DFT results

Q: What does PET-MAD-S 1.6 (machine-learned potential) give for KBiIn₂I₅Cl [P1]?
A: The formation energy is -0.95 eV/atom.

Q: What does DFT-HSE06 give for ScZrPd₆ [P4/mmm]?
A: The computed band gap is 0.00 eV.

Q: What does rVV10 give for HRhS₂ [Pmn2₁] (+2% isotropic strain within the (010) plane)?
A: The lowest optical phonon at the zone centre (negative if imaginary) is 94.03 cm⁻¹.

Q: What does PBEsol+D3(BJ) give for CNH₆F [R3m] (+1% isotropic strain within the (0001) plane)?
A: The volume is 8.1 Å³/atom.